According to r²SCAN with HSE06 band edges, an Ir_Hf center in orthorhombic hafnium oxide (HfO2) (Pca21) (remark: spin-orbit coupling matters here, and is left out; less sure for a partly filled d or f shell; the host's gap may be too narrow) has a transition level above valence band (+2/+1) of 1.16 eV, a transition level below conduction band (+2/+1) of 4.92 eV, a transition level above valence band (+1/0) of 1.78 eV, a transition level below conduction band (+1/0) of 4.30 eV, a transition level above valence band (0/-1) of 2.63 eV and a transition level below conduction band (0/-1) of 3.46 eV.

According to r2SCAN, the F_i–F_C complex in 4H-silicon carbide (most stable geometry for each charge state) (remark: not checked against measurements) has a transition level above valence band (+2/+1) of 1.72 eV, a pressure coefficient of the transition level's height above the valence band (+2/+1) of 5 meV/GPa and a pressure coefficient of the transition level's depth below the conduction band (+2/+1) of -2 meV/GPa.

At the HSE06 level, a Re_Si center in α-silicon nitride (P31c) (Wyckoff position 6c, coordinated by 4 N at an average distance of 1.74 Å) (remark: spin-orbit coupling matters here, and is left out; less sure for a partly filled d or f shell; the carriers may be the host's own; a charge may not be stable; the host's gap may be too narrow) shows a transition level above valence band (-3/-4) of 5.75 eV and a transition level below conduction band (-3/-4) of 0.38 eV.

At the DD-RSH-CAM level, an As_i center in silicon (Si) (remark: a lower state may be missing; this method missed its lab check) shows a transition level above valence band (+1/0) of 0.54 eV, a transition level below conduction band (+1/0) of 0.55 eV, a transition level above valence band (0/-1) of 0.88 eV and a transition level below conduction band (0/-1) of 0.21 eV.